Computed values

Experimentally, Se (P3221) has a band gap of 1.8 eV (grey (trigonal)). We ran PBE+D3 on trigonal Se (#154) and found that its theoretical band gap is 0.64 eV.

We ran GGA-PBEsol on Fe₂Co₅Ni (#123) (uniaxial strain ε = -2% along [001]) and found that its theoretical band gap is 0.00 eV.